DFT results

a-InGaZnO (In:Ga:Zn = 2:1:1), O atom (bonded to 3 In at 2.02 to 2.11 Å), defect-free quenched configuration #7 by r²SCAN with semicore states (remark: such values missed their lab check; a learned potential made the glass) → electric quadrupole coupling constant C_Q of the O-17 nucleus 4.99 MHz